DFT results

Sc4TaC4(1 3 1) (C2/m, no. 12) by r²SCAN -> surface energy per unit area 1.70 J m⁻²
Mg2Ta2Mo3Si2N10(0001) (R3m, no. 160) by r²SCAN -> surface energy per unit area 0.04 J m⁻²
TiSi2O6(1 0 1) (Cc, no. 9) by r²SCAN -> surface energy per unit area 0.86 J m⁻²
YAg3Sc2S6(2-1-11) (P31m, no. 157) by r²SCAN -> surface energy per unit area 0.43 J m⁻²
Sc15Ru8IrPt7Si(0 0 1) (Cm, no. 8) by GGA-PBEsol -> surface energy per unit area 1.88 J m⁻²
Mg3Nb6O11(01-11) (P-3m1, no. 164) by r²SCAN (remark: may be polar) -> surface energy per unit area 1.67 J m⁻²
Ba2Pd9Hg(10-10) (P-6m2, no. 187) by r²SCAN+rVV10 -> surface energy per unit area 1.35 J m⁻²
Zr5Ge3Te(1 0 0) (C2/c, no. 15) by r²SCAN -> surface energy per unit area 0.49 J m⁻²
Zr4MoC4N (P63/mmc), (21-30) surface by r²SCAN -> surface energy per unit area 2.63 J m⁻²
MgUHf22O24N16 (P1), (021) surface by r²SCAN (remark: may be polar) -> surface energy per unit area 1.26 J m⁻²
Ta3Be2Si (Cmcm), (113) surface by LDA -> surface energy per unit area 3.12 J m⁻²
Sc(SH)S (P3m1), (01-13) surface by r²SCAN -> surface energy per unit area 0.36 J m⁻²
HfW2B3(1 2 0) (Pnma, no. 62) by r²SCAN -> surface energy per unit area 2.87 J m⁻²
Cu3Ge2Nb2O12(1 0 1) (C2/m, no. 12) by r²SCAN+U -> surface energy per unit area 1.11 J m⁻²
alpha-mercury(01-15) (R-3m, no. 166) by r²SCAN+rVV10 -> surface energy per unit area 0.53 J m⁻²
Y4C7(1 0 -2) (P2_1/c, no. 14) by r²SCAN -> surface energy per unit area 0.92 J m⁻²